crystal & symmetry & case & theory & remark & result \\
\hline
La$_{2}$Pd$_{2}$Au$_{3}$ & #12 & neutral B interstitial, simulation box of 28 atoms & HSE06 hybrid DFT & - & density of states within about 0.4 eV of the Fermi energy 0.422 states/eV per atom \\
TiTa$_{6}$Nb$_{2}$ & #164 & Mn atom occupying a Nb lattice site, 1 in every 8 substituted & HSE06 hybrid DFT & doubtful & substitution energy E$_{sub}$ 1.72 eV \\
MgPt$_{7}$ & #225 & Ag atom occupying a Pt lattice site (next to 12 Pt), 1 in every 28 substituted & DFT (PBEsol) & - & density of states within about 0.4 eV of the Fermi energy 0.996 states/eV per atom \\
Pd$_{4}$Sn & #43 & neutral missing Pd atom (13-fold site), 30-atom supercell, Pd-rich conditions & HSE06 hybrid DFT & doubtful: it includes the strain energy of another functional's geometry & formation enthalpy 1.20 eV \\
Ir2Si & Pnma & (100) surface, 13.1 Å film & DFT (PBEsol) & - & work function φ 5.01 eV \\
FeIr$_{3}$ & #123 & - & r2SCAN meta-GGA & - & density of states within about 0.4 eV of the Fermi energy 0.901 states/eV per atom; largest local magnetic moment (spin contribution) 3.090 μ_B \\
KSrNb$_{2}$O$_{6}$F & #71 & neutral missing O atom (site 2 of 4), 44-atom cell, μ$_{i}$ = μ$_{i}$(pure element) & HSE06 hybrid DFT & doubtful: it includes the strain energy of another functional's geometry & formation enthalpy 6.19 eV \\
ScZrRuGa & #99 & (110) surface, t$_{film}$ = 11.5 Å & HSE06 hybrid DFT & - & calculated band-gap energy 0.00 eV \\
Cs$_{2}$SeF$_{2}$Cl$_{4}$ & #139 & Al atom occupying a Se lattice site, 1 in every 4 substituted & r2SCAN+D3(BJ)-ATM & doubtful & M$_{tot}$ per cell 0.500 μ_B; largest local magnetic moment (spin contribution) 0.065 μ_B \\
Ru$_{2}$CoAl$_{3}$ & #129 & (100) surface, t$_{film}$ = 4.1 Å & HSE06 hybrid DFT & - & density of states within about 0.2 eV of the Fermi energy 0.449 states/eV per atom; spin polarisation near the Fermi level 19.68 %; largest local magnetic moment (spin contribution) 1.778 μ_B \\
Fe$_{2}$Pt$_{4}$Ni$_{3}$ & #12 & (110) surface, t$_{film}$ = 10.2 Å & HSE06 hybrid DFT & - & density of states within about 0.2 eV of the Fermi energy 0.311 states/eV per atom; spin polarisation near the Fermi level -34.80 %; largest local magnetic moment (spin contribution) 3.654 μ_B \\
InGaAl4As6 & Cm & neutral As vacancy (site 6 of 6), 36-atom cell, from the pure elements & r2SCAN meta-GGA & - & formation enthalpy 3.50 eV \\
SrZn & Pnma & (001) surface, 15.5 Å film & r2SCAN meta-GGA & - & work function φ 2.71 eV \\
ScHf$_{3}$Al$_{8}$ & #8 & Ga atom occupying an Al lattice site (site 2 of 4), 1 in every 24 substituted & SevenNet-0 (machine-learned potential) & - & substitution energy E$_{sub}$ 0.01 eV \\
Ta$_{2}$Mo$_{3}$C$_{2}$N$_{3}$ & #156 & Nb atom occupying a Mo lattice site (site 1 of 3), 1 in every 12 substituted & PET-OMat-S (machine-learned potential) & - & substitution energy E$_{sub}$ -0.80 eV \\
CaZnSn & #62 & (001) surface, t$_{film}$ = 7.9 Å & r2SCAN+SOC & - & density of states within about 0.2 eV of the Fermi energy 0.177 states/eV per atom \\
Hf$_{2}$ZrN$_{2}$ & #160 & (11$\bar{2}$0) surface, t$_{film}$ = 6.4 Å & r2SCAN meta-GGA & - & density of states within about 0.2 eV of the Fermi energy 0.721 states/eV per atom \\
Ba$_{2}$CaB$_{2}$S$_{6}$ & #12 & (100) surface, t$_{film}$ = 5.0 Å & r2SCAN meta-GGA & - & ionization potential (IP) 4.37 eV \\
BaZn2Al & R3m & (11-20) surface, 8.7 Å film & r2SCAN meta-GGA & - & work function φ 2.77 eV \\
MgTa$_{3}$Fe$_{8}$ & #156 & neutral missing Ta atom (next to 12 Fe and 4 Ta), simulation box of 36 atoms & DFT (PBEsol) & doubtful: the cells may be in different spin or electronic states, so their differences needn't come from the stated change & M$_{tot}$ per cell 24.54 μ_B \\
Hf3Zr2N5 & I4/mmm & O substituting for N (next to 1 Hf and 5 Zr), 1 in 25 & DFT (PBEsol) & - & density of states within about 0.4 eV of the Fermi energy 0.321 states/eV per atom \\
MgZn$_{7}$S$_{4}$Se$_{4}$ & #156 & neutral missing S atom (site 1 of 4), 48-atom cell, μ$_{i}$ = μ$_{i}$(pure element) & optPBE-vdW & doubtful: it includes the strain energy of another functional's geometry & formation enthalpy 3.45 eV \\
AgCdInSe3 & Cm & (010) surface, 10.7 Å film & r2SCAN meta-GGA & - & EA 4.44 eV \\
In$_{3}$Al$_{5}$P$_{6}$Sb$_{2}$ & #8 & neutral missing Sb atom (next to 4 Al), 48-atom cell, μ$_{i}$ = μ$_{i}$(pure element) & r2SCAN meta-GGA & - & formation enthalpy 2.09 eV \\